DFT results

Within r2SCAN+rVV10, the (1 1 1) surface of AuBi2La (#129) is found to have a surface energy of 0.80 J/m2.
Within r²SCAN, Sc3Rh4Cu (R-3m) is found to have a theoretical band gap of 0.00 eV.
Ga2Mg2Se5 (#164) was studied in DD-r2SCANH with spin-orbit coupling, where its theoretical band gap equals 1.68 eV.
Within r²SCAN, Ti2CCl2 (P-3m1) is found to have a volume of 16.0 Å³/atom.
The (1 0 1) surface of copper(II) metavanadate (#2) (on: anion, u: V 0.1) was studied in r2SCAN+U with 0.1 eV on V, where its adsorption energy of H on an anion equals -0.73 eV.
uranium trisilicide (#221) was studied in r²SCAN, where its shear modulus equals 97 GPa and its Young's modulus equals 230 GPa.
HoOF (R-3m) was studied in vdW-DF3-opt2, where its density equals 8.61 g/cm³ and its energy above competing phases equals -30 meV/atom. Experiment gives HoOF (phase not stated) a density of 8.4 g/cm³.
Within the study of adsorption in the RPA (on RPBE's orbitals and structures), the (110) surface of B2 NiAl (Pm-3m) is found to have an energy of CO on one atom less that at its best other site, in the RPA of -0.24 eV and an energy of H on one atom less that at its best other site, in the RPA of 0.20 eV.
Within r2SCAN+rVV10, zinc-blende cadmium(II) telluride (#216) is found to have a density of 5.72 g/cm³ and a cohesive energy of 2.42 eV/atom. Experiment gives it a density of 5.87 g/cm³ (zincblende) and a cohesive energy of 96 kcal/mol (four-coordinate structure).
Within r²SCAN, Ba3NaO (#38) is found to have a density of 3.17 g/cm³, an energy above competing phases of 55 meV/atom, a cohesive energy of 3.09 eV/atom and a states at Fermi level of 0.67 per eV per atom.
The (113) surface of MgCdS2 (P-4m2) was studied in r²SCAN, where its surface energy equals 0.73 J/m2.
KRbTe2 (#26) was studied in r2SCAN+rVV10, where its density equals 4.28 g/cm³, its energy above competing phases equals 6 meV/atom and its cohesive energy equals 2.71 eV/atom.
Within r²SCAN, HfN5Ti5 (#8) is found to have a density of 6.85 g/cm³, an energy above competing phases of 20 meV/atom, a cohesive energy of 6.71 eV/atom and a states at Fermi level of 0.44 per eV per atom.
O6Sn5 (#14) was studied in r2SCAN+rVV10, where its density equals 6.05 g/cm³, its energy above competing phases equals 38 meV/atom and its cohesive energy equals 4.69 eV/atom.
The (1 0 1) surface of MgPd (#123) (slab: large) was studied in RPBE (remark: relaxed again to a c axis 8% shorter than its try's), where its adsorption energy of H by RPBE equals -0.227 eV, its adsorption energy of CO by RPBE equals -0.78 eV and its adsorption energy of H less that of CO by RPBE equals 0.55 eV.
Bi on V's site in Ba2V2O7 (P-1) was studied in the study of a defect (r2SCAN, along one configuration coordinate), where its width of the defect's emission band at half its height, at 300 K equals 0.67 eV and its defect's Huang-Rhys factor equals 21.5.
Within HSE, AuS2Sc (#166) is found to have a complexity factor of the holes in HSE06 of 0.9, a hole mass in HSE06, in the lightest direction of 0.40 mₑ, a hole mass in HSE06, in the heaviest direction of 0.51 mₑ, a least vertical distance from the holes' band to the next, near its edge, in HSE06 of 0.21 eV, an assured complexity factor of the holes in HSE06 of 0.9 and an assured density-of-states mass of the holes in HSE06 of 0.44 mₑ.
SnSiO3 (P2/c) was studied in HSE, where its volume equals 15.1 Å³/atom.
Within r2SCAN, harmonic, Hf4N5 (#87) is found to have a lowest optical phonon at Γ (negative if imaginary) by r2SCAN of 75 cm⁻¹, a highest phonon at Γ without the LO shift by r2SCAN of 602 cm⁻¹, a lowest phonon among the waves that double the cell (negative if imaginary) by r2SCAN of 52 cm⁻¹, a most imaginary phonon (negative, or 0 if there is none) by r2SCAN of 0 cm⁻¹, a top of the phonon spectrum by r2SCAN of 674 cm⁻¹ and a mean phonon frequency by r2SCAN of 342 cm⁻¹.
The (001) surface of KAg3Te2 (C2/m) was studied in r2SCAN+rVV10, where its surface energy equals 0.31 J/m2.
Within r²SCAN, CsO2Tl (#194) is found to have a holes' distance to the next band at their edge of 0.24 eV.
AsMnSe4 (#12) was studied in r2SCAN+rVV10, where its net magnetic moment equals 0.40 μB/atom.
ZnInAsTe (R3m) (temperature: 300) was studied in r2SCAN+rVV10, where its lattice thermal conductivity in its best direction at 300 K by the Boltzmann equation in r2SCAN equals 13.14 W/(m K), its mean lattice thermal conductivity with one isotope of each element at 300 K by the Boltzmann equation in r2SCAN equals 12.47 W/(m K), its share of the heat-carrying phonons' scattering that is by four-phonon collisions at 300 K by the Boltzmann equation in r2SCAN equals 15.0 %, its free path beyond which half of the heat is carried at 300 K by the Boltzmann equation in r2SCAN equals 201.3 nm, its lattice thermal conductivity along a at 300 K by the Boltzmann equation in r2SCAN equals 13.14 W/(m K) and its lattice thermal conductivity along b at 300 K by the Boltzmann equation in r2SCAN equals 13.14 W/(m K).
BaHfN2 (#129) was studied in the Wannier-Mott model (on r2SCAN's masses and permittivity) (remark: by the Wannier-Mott model), where its theoretical binding energy of the exciton that the optical gap counts equals 0.06 eV.
BiInS2Se (#11) was studied in HSE, where its theoretical least direct gap equals 2.01 eV and its theoretical band gap with spin-orbit coupling equals 1.28 eV.
K2TiO3 (Cmcm) was studied in r²SCAN, where its volume equals 15.8 Å³/atom.
Cu8HfMg3 (#156) was studied in r²SCAN, where its density equals 7.48 g/cm³, its energy above competing phases equals 4 meV/atom, its cohesive energy equals 3.69 eV/atom and its states at Fermi level equals 0.50 per eV per atom.
Within r2SCAN+rVV10, lithium calcium germanate (#121) is found to have a density of 3.71 g/cm³, an energy above competing phases of -23 meV/atom and a cohesive energy of 5.11 eV/atom.
Within r²SCAN, the (0 1 0) surface of MoO16Zn15 (#8) is found to have a surface energy of 0.99 J/m2.
Within r²SCAN, Fe3Pd4 (#12) is found to have a density of 10.08 g/cm³, an energy above competing phases of 33 meV/atom, a cohesive energy of 4.44 eV/atom and a states at Fermi level of 0.52 per eV per atom.
In2O7Ti2 (#12) was studied in r2SCAN+rVV10, where its shear modulus equals 45 GPa and its Young's modulus equals 122 GPa.
Within r²SCAN, Sr3Al2O6 (R-3m) is found to have a formation energy of -3.18 eV/atom. Experiment gives Sr3Al2O6 (Pa-3) a formation enthalpy of -844.79 kcal/mol, or -3.3303 eV/atom (298 K).